Simulation summary

Mg2Sn5GeO8 [Pm]; WC; V/N 15.2 Å³/atom
cesium rubidium silver fluoride CsRbAg2F6 [I422]; AM05 (remark: doubtful: it includes the strain energy of another functional's geometry); E_form -1.82 eV per atom
hexagonal GST124 [R-3m], 2D sheet, 1L nanosheet; rev-vdW-DF2; mean NN distance 2.996 Å; out-of-plane distance between the outermost atoms 10.90 Å; a-axis lattice constant 4.261 Å
vanadium molybdenum nitride VMoN2 [P63/mmc], (10-10) face, thickness t = 4.8 Å; r²SCAN (remark: doubtful: it includes the strain energy of another functional's geometry); surface energy γ 2.60 J/m^2
yttrium scandium indium nitride YSc2InN4 [I4/mmm]; PET-OMAD-S (machine-learned potential) (remark: without LO-TO splitting); top zone-centre optical mode 546 1/cm
Nb2W2Se5Te3 [P3m1], neutral Se vacancy (site 5 of 5), 36-atom cell, from the pure elements; rev-vdW-DF2; formation enthalpy 2.85 eV
GeC3 [P-4m2]; PBEsol; V/N 8.6 Å³/atom
scandium indium aluminum oxide Sc2InAlO6 [R3]; PBE; E_form -2.86 eV per atom
indium gallium aluminum nitride InGaAl2N4 [Pm], Si_Ga defect, site fraction 1/4; PBEsol; a-axis lattice constant 5.242 Å; cell parameter along the b axis 3.205 Å; unit-cell edge length c 5.622 Å; mean distance between the dopant and its 4 nearest neighbours 1.777 Å; per-atom volume change ΔV/V_0 -0.530 %
face-centered tetragonal indium; WC+SOC; DOS near E_F (about ±0.2 eV) 0.433 states/eV per atom; average electron speed at the Fermi level 14.87 10⁵ m/s
rhenium molybdenum oxide Re3MoO12 [P4/mmm], neutral Vac_O defect (site 1 of 4), 32-atom cell, μ_i = μ_i(pure element); AM05 (remark: doubtful: it includes the strain energy of another functional's geometry); formation enthalpy 4.01 eV
copper(II) oxide [P42/mmc], (101) face, thickness t = 5.1 Å; PBE; DOS near E_F (about ±0.2 eV) 0.673 states/eV per atom
aluminium oxide [R3m], (11-20) face, thickness t = 7.6 Å; rigid-ion Morse (force field); surface energy γ 2.50 J/m^2; vs experiment: Al2O3 (phase not stated): mean surface energy 0.905 J/m² (polycrystal)
ε-tantalum mononitride [P-62m]; PBEsol; E_form -1.37 eV per atom; vs experiment: TaN (phase not stated): formation enthalpy -1.26 eV/atom (298 K)
Ga2Tl2SeTeS2 [Pma2]; PBEsol (remark: doubtful: the gap is so narrow that the bands may be inverted); electron effective mass 0.29 m_0
CuAu-ordered silver indium diselenide; PBEsol; compression modulus 54 GPa; vs experiment: AgInSe2 (chalcopyrite, I-42d): bulk modulus 42 GPa
WGeSi [I4mm]; AM05 (remark: doubtful: it includes the strain energy of another functional's geometry); E_form -0.22 eV per atom
cesium lead tribromide [I4/mcm], (100) face, thickness t = 15.9 Å; PBE (remark: doubtful: it includes the strain energy of another functional's geometry); surface energy γ 0.13 J/m^2
GaIn2Sc2Y2N7 [Imm2]; PBEsol (remark: doubtful: the cell and its end members may not have kept one structure); ΔE_mix vs. Imm2 Y2Sc2In3N7 and Imm2 Y2Sc2Ga3N7 18.90 meV atom⁻¹
SnSi2O6 [C2]; PBEsol; V/N 14.2 Å³/atom
ordered HgSe0.2Te0.8 [Cm]; PBE+D3(BJ); theoretical energy band gap 0.00 eV
gamma-HAlO2 [Cmc21], 2D sheet, 1L nanosheet; PBE+D3(BJ); out-of-plane distance between the outermost atoms 5.293 Å; a-axis lattice constant 2.891 Å; cell parameter along the b axis 3.658 Å
Na-Cd-Pb compound Na2CdPb [F-43m]; WC; E_form -0.17 eV per atom
monoclinic GaAlO3, (100) face, thickness t = 11.8 Å; PBEsol; ionization energy 7.18 eV
alpha-GeTe [R3m], (11-20) surface, 8.4 Å film; PBEsol; theoretical energy band gap 0.75 eV; vs experiment: bulk GeTe (R3m): optical gap 0.5 eV
tantalum vanadium carbide Ta2VC3 [Immm]; PBEsol; E_form -0.58 eV per atom
Hf2PS2Cl [Pm], sheet, 4 layers; PBE+D3(BJ) (remark: doubtful: the gap is so narrow that the bands may be crossed or inverted); theoretical energy band gap 0.07 eV
Ga2AlAsSb2 [Cmc21]; PET-OMat-S+D3(BJ) (machine-learned potential); polycrystalline shear modulus in the Voigt-Reuss-Hill approximation 30.75 GPa; Young's modulus (Voigt–Reuss–Hill average) 77.72 GPa; Hill-averaged Poisson ratio 0.264; Vickers hardness H_V from an empirical formula 4.643 GPa
ScGe2NbO8 [I-4], neutral Vac_Ge defect (site 1 of 2), 24-atom cell, μ_i = μ_i(pure element); optB88-vdW (remark: doubtful: it includes the strain energy of another functional's geometry); formation enthalpy 9.55 eV
Cu-Al compound Cu2Al3 [P-3m1], (10-10) face, thickness t = 10.8 Å; PBEsol; electron work function 4.60 eV
Si2CGe [P3m1], (11-20) surface, 3.4 Å film; PBEsol; ionization energy 4.90 eV
tetragonal zirconium oxide, (100) face, thickness t = 8.9 Å; HSEsol; conduction band minimum below the vacuum level 1.60 eV; vs experiment: ZrO2 (phase not stated): electron affinity 2.5 eV